Simulation summary

Mg$_{2}$ZrPbO$_{6}$ in No. 146, biaxial ε$_{∥}$ = +2%, (0001) plane / PBEsol (remark: doubtful) / directionally averaged hole effective mass (harmonic mean) 2.572 m_0
Mg$_{2}$SnZnSe$_{4}$ in No. 12 / r²SCANh / calculated band gap E$_{g}$ 0.61 eV
Sr$_{2}$NiO$_{4}$ in No. 227 / MS1 (remark: doubtful: it includes the strain energy of another functional's geometry) / ΔE$_{f}$ -1.65 eV/atom
ZrTi$_{2}$Pt$_{3}$Si$_{3}$ in No. 156, (0001) biaxial strain, ε$_{∥}$ = +2%, ε$_{⊥}$ = 0 / HLE16 / directionally averaged hole effective mass (harmonic mean) 0.741 m_0
Zr6AlSi in P-6m2 / mTASK / density of electronic states g(E) within roughly 0.2 eV on either side of the Fermi level 0.520 states/eV per atom
BaScTi$_{2}$O$_{6}$ in No. 123 / TASK / magnetic moment per atom 0.08 μ_B/atom
Sc$_{2}$S$_{3}$ in No. 70, pressure: 1.5 GPa / r²SCAN+D3(BJ) / V/N 20.5 Å^3/atom
Ta$_{3}$Pb$_{3}$C$_{4}$Ge$_{2}$ in No. 25 / PET-OMAD-S (machine-learned potential) / V/N 19.4 Å^3/atom